First-principles data

According to vdW-DF-cx, the Ir-Zn compound IrZn6 [#225] has a density of states within about 0.2 eV of the Fermi level of 0.303 states/eV per atom.
According to r²SCAN, RbCdYF6 (rubidium cadmium yttrium fluoride) [#149] has an energy of formation of -3.4 eV per atom.